HISS predicts that V_O near the Al2O3/GaN(0001) interface (a-Al2O3 on Ga-face GaN(0001), interface 1, 1.1 Å into the a-Al2O3, 2 Al + 1 Ga neighbours) (remark: one site in one model; a metastable level in HSE06; includes a wider rearrangement of the stack; not converged with the cell's size; a lower structure may be missing; the same calculation in HSE06 missed its lab check) has a defect transition level (+2/+1) above EV of GaN of 3.00 eV.

TASK predicts that an O vacancy near the interface of SiO2 on the polar faces of GaN (1.2 Å into the amorphous SiO2 from interface 1, the Ga face, (0001), of GaN against SiO2, at a site bonded to 1 Ga + 1 Si) (remark: one site in one model; the same calculation in HSE06 missed its lab check) has a defect transition level (+2/0) above EV of GaN of 1.72 eV.

r2SCAN predicts that a near-interface N dangling bond with mixed back bonds (two Si, one Ga) for Si3N4 on polar-oriented GaN (a-Si3N4/GaN(0001) Ga-face, interface 1, 1.1 Å into the a-Si3N4) (remark: one site in one model; the same calculation in HSE06 missed its lab check) has a defect transition level (0/-1) above EV of GaN of 1.14 eV.

r2SCAN gives interstitial H near the interface of pseudomorphic Al0.25Ga0.75N on GaN(0001) (2.5 Å into the Al0.25Ga0.75N from interface 1, the Ga face, (0001), of GaN against Al0.25Ga0.75N, bonded to 1 N at charge +1, bonded to 3 Ga at charge -1) (remark: one site in one model; the same calculation in HSE06 missed its lab check) a defect transition level (+1/-1) above EV of GaN of 2.12 eV.